Simulation summary

EuGd(PO<sub>4</sub>)<sub>2</sub> (I-4m2, No. 119) was studied in r2SCAN, where its electron density-of-states effective mass equals 13 m₀, its 300 K effective density of conduction-band states N<sub>C</sub> equals 1.1e+21 per cm³, its energy distance to the bottom of the conduction band of opposite spin equals 3.82 eV, its hole effective mass m<sub>p</sub>* equals 20 m₀, its valence band DOS mass equals 17 m₀ and its VB effective density of states at room temperature equals 1.8e+21 per cm³.
PbRu(PO<sub>4</sub>)<sub>2</sub> (C2/m, No. 12) was studied in r2SCAN, where its electron density-of-states effective mass equals 8.6 m₀, its 300 K effective density of conduction-band states N<sub>C</sub> equals 6.3e+20 per cm³, its energy offset of the next same-spin conduction band equals 0.06 eV, its hole effective mass m<sub>p</sub>* equals 2.8 m₀, its valence band DOS mass equals 5.2 m₀ and its VB effective density of states at room temperature equals 3e+20 per cm³.
Within r2SCAN+rVV10, K<sub>2</sub>InI<sub>3</sub> (Immm, No. 71) is found to have an electron density-of-states effective mass of 2.0 m₀, a 300 K effective density of conduction-band states N<sub>C</sub> of 7.2e+19 per cm³, an energy separation between the two lowest conduction bands of 0.07 eV, a hole effective mass m<sub>p</sub>* of 0.73 m₀, a valence band DOS mass of 4.2 m₀ and a VB effective density of states at room temperature of 2.2e+20 per cm³.
Fr<sub>2</sub>ZnSe<sub>2</sub> (Ibam, No. 72) was studied in r2SCAN+rVV10, where its electron density-of-states effective mass equals 0.21 m₀, its 300 K effective density of conduction-band states N<sub>C</sub> equals 2.4e+18 per cm³, its energy separation between the two lowest conduction bands equals 1.53 eV, its hole effective mass m<sub>p</sub>* equals 2.1 m₀, its valence band DOS mass equals 4.7 m₀ and its VB effective density of states at room temperature equals 2.6e+20 per cm³.